r²SCAN predicts that SrHfO3 (R-3) (+2% biaxial strain in the (0001) plane) has a cell volume per atom of 15.1 Å³/atom.